We ran r2SCAN+rVV10 on the TlGe$_{3}$SbTe$_{5}$ (11$\bar{2}$0) surface (space group R3m, no. 160) and found that its surface energy per unit area is 0.44 J m⁻².